First-principles data

| formula | system | method | remark | result |
|---|---|---|---|---|
| lone Hf adatom on a suspended h-BN sheet, one layer thick, with one SW defect | at the site where it settles coming from above, 72 atoms per repeat unit of the sheet | r2SCAN+rVV10 | the atom heals the defect | ε<sub>HOMO</sub> relative to E<sub>vac</sub> on the atom's side -3.71 eV; energy of the lowest unoccupied state referenced to the atom-side vacuum level -2.75 eV |
| third transition state in the aqueous cleavage of the Si-N bond of Si(NHSiH3)(NH2)2-NHSiH3 (a cluster model of silicon nitride) by HF with HCl | 3 further explicit waters, etchant at 1 mol/L, its parts already together, associative path; at this point: 2 H transfers | B3LYP-D4/C-PCM | - | length of the Si–N bond to the leaving group 1.887 Å; magnitude of the unstable-mode frequency 1265 cm^-1 |